Calculated properties

According to r2SCAN+U, monoclinic Cu16Cd7GaO32 (space group C2) (treated as non-magnetic) has a calculated bandgap of 0.0 eV. At the optB86b-vdW level, monoclinic SiSeS (space group P2_1/c) shows a calculated bandgap of 2.5 eV. At the DFT-HSE06 level, orthorhombic BaLu2O4 (space group Pnma) shows a calculated bandgap of 4.7 eV. According to DFT-HSE06, BaTa6O16 (space group Amm2) has a calculated bandgap of 3.7 eV. At the r2SCANh level, monoclinic Zn4Ti5SiO16 (space group Cm) shows a calculated bandgap of 3.4 eV. At the DFT-HSE06 level, monoclinic Y2Bi2O (space group C2/m) shows a calculated bandgap of 0.0 eV. According to DFT-HSE06, rhombohedral BaSrBiSbO6 (space group R3) has a calculated bandgap of 3.1 eV. According to DFT-r2SCAN, tetragonal La2Pt3CuSi4 (space group P-4m2) has a calculated bandgap of 0.0 eV. According to GW (G0W0 from r2SCAN), trigonal AlSiCN (space group P3m1) has a calculated bandgap of 4.9 eV. At the DFT-HSE06 level, monoclinic SrCaYRuO6 (space group Pc) shows a calculated bandgap of 2.8 eV. According to DFT-r2SCAN, rhombohedral Sc4GeS2 (space group R-3m) has a calculated bandgap of 0.0 eV. At the DFT-HSE06 level, monoclinic GdV3O9 (space group P2_1/m) shows a calculated bandgap of 2.0 eV.